Calculated properties

compound & space group & case & theory & remark & result \\
\hline
Ni₂Al₃ & P3̄m1 & C diffusing interstitially & r²SCAN+rVV10 on rescaled r²SCAN geometries & not checked against measurements & migration energy for three-dimensional diffusion excluding zero-point energy 0.93 eV; E_m for 3D diffusion (incl. r2SCAN ZPE) 0.89 eV \\
In₂O₃ in the Ia-3 structure with 3.12% substitution of In by Si (9.5×10²⁰ cm⁻³) & - & periodic array of neutral dopants, site beside 6 O, at the undoped r2SCAN lattice, site symmetry -3, no spin-orbit coupling & r²SCAN & not checked against measurements; another form is close in energy, and other methods may prefer it & host-core-aligned shift of the valence band maximum (VBM) with doping 0.016 eV; retained spectral weight at the valence band maximum (VBM) 87 %; projection of the VBM state onto Si 0.0 %; host-core-aligned shift of the conduction band minimum (CBM) with doping -0.078 eV; Bloch spectral weight of the CB edge 98 %; percentage contribution of silicon to the conduction band minimum (CBM) 1.0 % \\
In-Ga-O in the amorphous phase (In:Ga at. ratio 3:1) & - & In atom (neighbours O at 2.03, 2.09, 2.10, 2.15 and 2.24 Å; nearest metal In at 3.21 Å; 5.12 Å from the defect) at an O vacancy (charge +1; the missing O was bonded to 4 In; nearest metals In at 2.0 Å, In at 2.3 Å, In at 2.6 Å, In at 3.4 Å and In at 3.9 Å) & LAK on r²SCAN geometries & not checked against measurements; a learned potential made the glass; it may ionize in a larger cell; the isotropic part lacks core polarization; this form is never the stable one in HSE06 & ¹¹⁵In isotropic hyperfine coupling constant 92.0 MHz; smallest-magnitude eigenvalue of the In-115 hyperfine matrix 90.0 MHz; ¹¹⁵In A-tensor principal value (middle by absolute value) 90.0 MHz; largest-magnitude eigenvalue of the In-115 hyperfine matrix 98.0 MHz \\
[VF₂(H₂O)₄]⁺ cation in water & - & octahedral, triplet & B3LYP-D4/C-PCM with no outer waters & - & max. harmonic vib. freq. 3816 1/cm \\